* COS/NiSi(010) adsorption system, bare substrate, Pnma axes with b < a and b < c, coverage 0.89 per nm², intact: rev-vdW-DF2 (remark: the thin slab distorts; the surface is metastable, as it has a lower form) minimum C-Si distance between adsorbate C and surface Si 1.91 Å
* CHCHCH(ads) on Si-terminated TiSi2(111), C54 phase: rev-vdW-DF2 nearest surface Si distance from adsorbate C 1.83 Å, nearest surface Ti distance from adsorbate C 2.39 Å, max. C-H bond length (adsorbate) 1.10 Å, d(C–C) in the adsorbate 1.41 Å
* adsorbed CHCHC on Si-terminated NiSi2(111): rev-vdW-DF2 nearest surface Si distance from adsorbate C 1.86 Å, nearest surface Ni distance from adsorbate C 2.04 Å, largest C-C bond length inside the adsorbate 1.47 Å, max. C-H bond length (adsorbate) 1.10 Å
* CHCC adsorbed on silicon-terminated CoSi2(111) after deposition of 16.1 at./nm² of silicon, 1.12 nm² cell: rev-vdW-DF2 nearest surface Si distance from adsorbate C 1.90 Å, largest C-C bond length inside the adsorbate 1.32 Å, d(C–H) in the adsorbate 1.09 Å